Calculated properties

Ga$_{3}$InZn$_{2}$O$_{8}$ (R$\bar{3}$m, no. 166) by r2SCAN meta-GGA → lowest optical-branch frequency at the BZ center (negative for an imaginary mode) 105.7 cm-1, average ε$_{∞}$ 3.966, n$_{avg}$ (long-wavelength limit, mean over directions) 1.992